Simulation summary

## Ti₅CN₄ (space group No. 166), lattice parameters set to Hf₅CN₄ values
RPBE results
mean density of states in a window of roughly ±0.2 eV centred on E_F: 0.561 states/eV per atom

## MoPb2 (space group P6222)
PET-OMAD-S (machine-learned potential) results
wavenumber of the lowest-lying optical phonon at the Brillouin zone centre (negative if imaginary): 40.02 1/cm

## Sn₄S₂SeTe (space group No. 6)
LDA results
orientationally averaged effective hole mass (harmonic average): 0.216 m₀

## ZnCdSe₂ (space group No. 160)
PBE results
ρ: 5.222 g/cm^3
⟨d_NN⟩: 2.536 angstrom
a: 4.214 angstrom
cell parameter along the c axis: 20.82 angstrom
Se-site bond length averaged over the 4 nearest neighbours: 2.591 angstrom